DFT results

Q: What does r2SCAN give for the (012) surface of Nb2Ni5Cu [Pm] (no spin)?
A: The γ_surf is 2.47 J/m^2.

Q: What does r2SCAN give for the Ge₃HoNi (101) surface [Cmmm] (spin polarization neglected)?
A: The γ_surf is 1.24 J/m^2.

Q: What does r2SCAN give for the CMoW (110) surface [P2₁/c]?
A: The γ_surf is 2.70 J/m^2.

Task: estimate the r2SCAN result for the As₄CdGe₂Zn (110) surface [I-4].
Answer: γ_surf 0.63 J/m^2

Q: What does r2SCAN give for the B₂RuSc (101) surface [Pnma]?
A: The γ_surf is 2.22 J/m^2.

Q: What does r2SCAN give for the N₃Ta₂ (0001) surface [P-3m1]?
A: The γ_surf is 0.07 J/m^2.

Task: estimate the r2SCAN result for the (11-20) surface of Ag2Ta4O11 [R-3c].
Answer: γ_surf 1.09 J/m^2

Q: What does r2SCAN give for the CdTe₂Zn (001) surface [I-42d]?
A: The γ_surf is 0.39 J/m^2.

Task: estimate the r2SCAN result for the Cs₈F₂₁H₃K₄La₄ (-111) surface [P-1].
Answer: γ_surf 0.27 J/m^2

Task: estimate the r2SCAN result for the CHfLu₂O₂ (10-10) surface [P6₃/mmc].
Answer: γ_surf 1.49 J/m^2

Q: What does r2SCAN give for the (10-10) surface of LaRu3B2 [P6/mmm]?
A: The γ_surf is 1.97 J/m^2.

Q: What does r2SCAN+rVV10 give for the Mn₂N₉Ni₂Th₅ (019) surface [Immm]?
A: The γ_surf is 1.82 J/m^2.